Computed values

formula	method	remark	decadic logarithm of the infinite-pressure rate coefficient in cm³ s⁻¹ molecule⁻¹ for the triplet route at 100 °C	decadic logarithm of the infinite-pressure rate coefficient in cm³ s⁻¹ molecule⁻¹ for the triplet route at 200 °C	decadic logarithm of the infinite-pressure rate coefficient in cm³ s⁻¹ molecule⁻¹ for the triplet route at 300 °C	decadic logarithm of the infinite-pressure rate coefficient in cm³ s⁻¹ molecule⁻¹ for the triplet route at 400 °C
gas-phase oxidative addition Ir(EtCp)(CO) + CH4 → IrH(EtCp)(CH3)(CO)	transition-state theory with Eckart tunneling on ωB97M-V//ωB97X-D3(BJ)	this method missed its lab check on rates; needs a change of spin, so may be far slower; may be far slower at low pressure; a path in another spin may be far faster; strong spin-orbit coupling is left out	-33.0	-28.7	-25.8	-23.7